DFT results

We ran MACE-MPA-0 (machine-learned potential) on Mg3Zr4Al (space group P4/mmm) and found that its formation energy is -0.03 eV/atom. We ran DFT (r2SCAN) on Ti6PtAl (space group Pm-3) and found that its formation energy is -0.46 eV/atom. We ran DFT (LDA) on Cu4IrNb (space group F-43m, no. 216) and found that its formation energy is -0.14 eV/atom. When Pb4ZnSSe4 (space group R3m) is calculated with SCAN+rVV10 (remark: doubtful: it includes the strain energy of another functional's geometry), the formation energy is -0.42 eV/atom.